Crystal  Space group  Theory  Wavenumber of the lowest-lying optical phonon at the Brillouin zone centre (negative if imaginary) [1/cm]
PtSbSe  P3m1  DFT-PBEsol  102.5